hybrid DFT (HSE06) gives a random alloy of Al0.892Ga0.108P (F-43m) a calculated band gap of 2.3 eV. DFT (r2SCAN) predicts that Y₄La₃S₈(001) surface (C2/m) (outermost layer Y₃S₄, subsurface S) has a work function of 2.7 eV. hybrid DFT (HSE06) predicts that olivine-type Ca₂SiSe₄(100) surface (outermost layer Ca, subsurface 2 Se, from the bulk band edges) has an ionization energy of 6.9 eV. r2SCAN+rVV10 predicts that Bi₃Ba₆O(110) surface (Cmc2₁) (outermost layer Ba, subsurface Bi and Ba) has an outer atoms move out from slab middle (Ba) of -0.21 Å. DFT (r2SCAN) gives InMgDy(0001) surface (P6̄2m) (outermost layer Mg₃In₂, subsurface Dy₃In) a work function of 3.9 eV. DFT (r2SCAN) gives Ga₂CoSc(001) surface (Cmcm) (outermost layer Ga, subsurface ScCo) a surface energy of 1.7 J/m². r2SCAN with HSE06 band edges predicts that Al on Zn's site in CuZn2InSe4 (I-42m) has a transition level above valence band (+1/0) of 1.42 eV and a transition level below conduction band (+1/0) of 0.01 eV. r2SCAN+rVV10 with HSE06 band edges predicts that the gallium vacancy (V_Ga) in GaYS₃ (Ama2) (remark: further charges may be stable) has a zero phonon line (electron capture at charge 0) of 1.58 eV, a relaxation energy (electron capture at charge 0) of 0.78 eV, a mean phonon energy (electron capture at charge 0) of 29 meV, a lower bound on the Huang Rhys factor (electron capture at charge 0) of 27.1, a classical barrier to nonradiative capture (electron capture at charge 0) of 0.20 eV and an emission peak if radiative (electron capture at charge 0) of 0.80 eV.